Formula & System & Theory & Remark & Decimal log of the ratio of uptake rates on TiN(100) and on HfO$_2$ at 250 °C \\
\hline
uncovered TiN(100) compared with amorphous HfO$_2$ having an OH density of 6.7 nm⁻² & initial uptake of MoO2Cl2 after the inhibitor acetylacetone (enol) (100 Pa; a full layer wherever it stays), precursor supplied at 10 Pa & transition-state theory on rev-vdW-DF2//r²SCAN+rVV10 (no better than guessing on published processes) & this method missed its lab check on sticking probabilities; first steps on ideal surfaces, not a film's selectivity; one patch of a glass that a learned potential made; this approach missed its lab check on selectivity; uptake on HfO2 is rough & -3.7 \\